Task: estimate the r²SCAN result for CrB-type niobium monoboride ((001) plane strained biaxially by -1.6%).
Answer: near-Fermi-level density of states (DOS, window half-width ≈ 0.2 eV) 0.216 states/eV per atom, avg. Fermi velocity v_F 6.276 10⁵ m/s, energy relative to the unstrained structure 11.25 meV atom⁻¹ and average in-plane stress (tensile positive) -10.18 GPa

Q: What does AM05 give for Cu2SnTe3 in Imm2, orthorhombic?
A: The near-Fermi-level density of states (DOS, window half-width ≈ 0.2 eV) is 0.136 states/eV per atom.

Task: estimate the GGA-PBEsol result for WRu2 in P6_3/mmc, hexagonal.
Answer: near-Fermi-level density of states (DOS, window half-width ≈ 0.2 eV) 0.901 states/eV per atom, intraband plasma frequency ω_p (isotropic average) 6.630 eV, intraband plasma frequency ω_p (E ∥ ab) 6.834 eV, intraband plasma frequency ω_p (E ∥ c) 6.202 eV, direction-averaged ρλ 6.123 10⁻¹⁶ Ω m² and ρλ perpendicular to the c-axis 5.816 10⁻¹⁶ Ω m²

Task: estimate the BEEF-vdW result for Zr2VC2N in I4/mmm, tetragonal.
Answer: near-Fermi-level density of states (DOS, window half-width ≈ 0.2 eV) 0.468 states/eV per atom, spin polarization near the Fermi level 46.74 % and max. atomic spin moment m_s 1.136 Bohr magnetons

Q: What does r²SCAN give for NaInS in Cmcm, orthorhombic?
A: The near-Fermi-level density of states (DOS, window half-width ≈ 0.2 eV) is 0.076 states/eV per atom.

Task: estimate the r²SCAN result for ordered SrRu2GeAs0.5P0.5 in Amm2, orthorhombic ((100) plane strained biaxially by -2%).
Answer: near-Fermi-level density of states (DOS, window half-width ≈ 0.2 eV) 0.423 states/eV per atom, energy relative to the unstrained structure 9.656 meV atom⁻¹ and average in-plane stress (tensile positive) -4.293 GPa

Q: What does LDA give for Nb6PtGa in Pm-3, cubic?
A: The near-Fermi-level density of states (DOS, window half-width ≈ 0.2 eV) is 1.467 states/eV per atom.

Q: What does TASK give for Ag2CdPbSe2Te2 in Fmm2, orthorhombic?
A: The near-Fermi-level density of states (DOS, window half-width ≈ 0.2 eV) is 0.223 states/eV per atom.